a-In2O3, O atom (bonded to 3 In at 2.03 to 2.11 Å), defect-free quenched configuration #2 | r2SCAN with semicore states (remark: such values missed their lab check; a learned potential made the glass) | ¹⁷O quadrupolar coupling constant C_Q: 3.61 MHz
BN [F-43m], Cu on B's site, charge -2 | DFT-r2SCAN | diagonal element of the isotropic on-site force-constant matrix of Cu: 23.9 eV/Å²